Calculated properties

With ωB97M-V/SMD//B3LYP-D4 with no outer waters, we obtain for aqueous [Pd(C2O4)(H2O)2] (square planar, singlet, ligand bound by 2 carboxyl O; ligand, in any protonation state: oxalate) a HOMO level of -10.034 eV, an energy of the lowest unoccupied molecular orbital (which may be diffuse) of -0.332 eV, an implicit solvation energy of -192.0 kJ/mol and a total dipole μ_tot of 20.78 D.
Calculations on aqueous [Zn(C8H4O4)(H2O)5] (octahedral, singlet, ligand bound by 1 carboxyl O; ligand, in any protonation state: phthalate) with ωB97M-V/SMD//B3LYP-D4 with no outer waters yield a HOMO level of -9.114 eV, an energy of the lowest unoccupied molecular orbital (which may be diffuse) of 0.428 eV, an implicit solvation energy of -251.6 kJ/mol and a total dipole μ_tot of 19.60 D.
With ωB97M-V/SMD//B3LYP-D4 with no outer waters, we obtain for the aqueous [Co(C₂H₂N₃)(H₂O)₅]⁺ ion (octahedral, quartet, ligand bound by 1 ring N; ligand, in any protonation state: 1,2,4-triazole) a HOMO level of -9.431 eV, an energy of the lowest unoccupied molecular orbital (which may be diffuse) of 0.488 eV, an implicit solvation energy of -368.5 kJ/mol and a μ about the COM of 15.53 D.
Calculations on the dication [Ru(C₂HO₄)(H₂O)₅]²⁺ in water (octahedral, doublet, ligand bound by 1 carboxyl O, protonated at carboxyl O; ligand, in any protonation state: oxalate) with ωB97M-V/SMD//B3LYP-D4 with no outer waters yield a HOMO level of -10.323 eV, an energy of the lowest unoccupied molecular orbital (which may be diffuse) of -1.628 eV, an implicit solvation energy of -1034.9 kJ/mol and a μ about the COM of 20.70 D.
With ωB97M-V/SMD//B3LYP-D4 with no outer waters, we obtain for [VF₃(OH)(H₂O)₂] in aqueous solution (distorted octahedral, doublet) a HOMO level of -10.514 eV, an energy of the lowest unoccupied molecular orbital (which may be diffuse) of -1.017 eV, an implicit solvation energy of -128.1 kJ/mol and a total dipole μ_tot of 12.41 D.
Calculations on the singly charged C₆H₈N₃O₂ anion in the aqueous phase (singlet, protonated at ring N; ligand, in any protonation state: L-histidinate) with ωB97M-V/SMD//B3LYP-D4 with no outer waters yield a HOMO level of -8.426 eV, an energy of the lowest unoccupied molecular orbital (which may be diffuse) of 1.103 eV, an implicit solvation energy of -278.2 kJ/mol and a μ about the COM of 8.77 D.
Calculations on the aqueous [InCl₆]³⁻ ion (octahedral, singlet) with ωB97M-V/SMD//B3LYP-D4 with no outer waters yield a HOMO level of -9.025 eV, an energy of the lowest unoccupied molecular orbital (which may be diffuse) of 0.366 eV, an implicit solvation energy of -1455.9 kJ/mol and a μ about the COM of 0.01 D.
Calculations on aqueous [CrCl(OH)3(H2O)2]⁻ (octahedral, quartet) with ωB97M-V/SMD//B3LYP-D4 with no outer waters yield a HOMO level of -9.090 eV, an energy of the lowest unoccupied molecular orbital (which may be diffuse) of 0.658 eV, an implicit solvation energy of -375.0 kJ/mol and a μ about the COM of 10.96 D.
With ωB97M-V/SMD//B3LYP-D4 with no outer waters, we obtain for aqueous [Co(H2PO4)(H2O)5]⁺ (octahedral, quartet, ligand bound by 1 phosphoryl O, protonated at phosphoryl O ×2; ligand, in any protonation state: phosphate) a HOMO level of -10.306 eV, an energy of the lowest unoccupied molecular orbital (which may be diffuse) of 0.423 eV, an implicit solvation energy of -405.3 kJ/mol and a μ about the COM of 18.82 D.
With ωB97M-V/SMD//B3LYP-D4 with no outer waters, we obtain for [Co(NO₃)(OH)(H₂O)₄] in aqueous solution (octahedral, quartet, ligand bound by 1 O; ligand, in any protonation state: nitrate) a HOMO level of -9.490 eV, an energy of the lowest unoccupied molecular orbital (which may be diffuse) of 0.561 eV, an implicit solvation energy of -212.5 kJ/mol and a total dipole μ_tot of 17.41 D.
Calculations on [Co(OH)₃(H₂O)]− in water (distorted tetrahedral, quartet) with ωB97M-V/SMD//B3LYP-D4 with no outer waters yield a HOMO level of -8.802 eV, an energy of the lowest unoccupied molecular orbital (which may be diffuse) of 0.734 eV, an implicit solvation energy of -360.3 kJ/mol and a μ about the COM of 5.03 D.
Calculations on aqueous [Zn(C3H4N2)2(H2O)4]²⁺ (octahedral, singlet, ligand bound by 2 ring N, protonated at ring N ×2; ligand, in any protonation state: imidazole) with ωB97M-V/SMD//B3LYP-D4 with no outer waters yield a HOMO level of -9.268 eV, an energy of the lowest unoccupied molecular orbital (which may be diffuse) of 0.371 eV, an implicit solvation energy of -745.7 kJ/mol and a μ about the COM of 8.25 D.
With ωB97M-V/SMD//B3LYP-D4 with no outer waters, we obtain for the aqueous [Sc(HPO₄)(H₂O)₅]⁺ ion (pentagonal bipyramidal, singlet, ligand bound by 2 phosphoryl O, protonated at phosphoryl O; ligand, in any protonation state: phosphate) a HOMO level of -10.420 eV, an energy of the lowest unoccupied molecular orbital (which may be diffuse) of 0.374 eV, an implicit solvation energy of -568.7 kJ/mol and a μ about the COM of 30.91 D.
Calculations on [Ge(C₃H₃O₄)(OH)₃] in aqueous solution (tetrahedral, singlet, ligand bound by 1 carboxyl O, protonated at carboxyl O; ligand, in any protonation state: malonate) with ωB97M-V/SMD//B3LYP-D4 with no outer waters yield a HOMO level of -11.036 eV, an energy of the lowest unoccupied molecular orbital (which may be diffuse) of 0.509 eV, an implicit solvation energy of -94.7 kJ/mol and a total dipole μ_tot of 3.06 D.
Calculations on the aqueous [La(SO₄)(H₂O)₇]⁺ ion (capped square antiprismatic, singlet, ligand bound by 2 sulfuryl O; ligand, in any protonation state: sulfate) with ωB97M-V/SMD//B3LYP-D4 with no outer waters yield a HOMO level of -10.013 eV, an energy of the lowest unoccupied molecular orbital (which may be diffuse) of 0.305 eV, an implicit solvation energy of -621.4 kJ/mol and a μ about the COM of 28.06 D.
Calculations on [Sr(C₂H₆O₇P₂)(H₂O)₅] in aqueous solution (square antiprismatic, singlet, ligand bound by 1 alcohol OH and 2 phosphoryl O, protonated at coordinated alcohol O and phosphoryl O ×2; ligand, in any protonation state: 1-hydroxyethane-1,1-diphosphonate) with ωB97M-V/SMD//B3LYP-D4 with no outer waters yield a HOMO level of -9.701 eV, an energy of the lowest unoccupied molecular orbital (which may be diffuse) of 0.393 eV, an implicit solvation energy of -323.1 kJ/mol and a total dipole μ_tot of 28.68 D.